First-principles data

crystal	space group	method	result
YCu8Ag3	R3m	r2SCAN	first-neighbor distance r(Cu–Cu) 2.43 Å; minimum copper–silver bond distance d_min 2.82 Å; minimum yttrium–copper bond distance d_min 2.90 Å
TlAc3O3	C2/m	r2SCAN+rVV10	minimum actinium–oxygen bond distance d_min 2.39 Å; first-neighbor distance r(Tl–Tl) 3.50 Å
ZnMoO4	C2/c	r2SCAN+rVV10	minimum molybdenum–oxygen bond distance d_min 1.75 Å; minimum zinc–oxygen bond distance d_min 1.97 Å
YNb2Al4	I4/mmm	r2SCAN	first-neighbor distance r(Al–Al) 2.67 Å; first-neighbor distance r(Nb–Nb) 2.74 Å; minimum yttrium–aluminum bond distance d_min 2.98 Å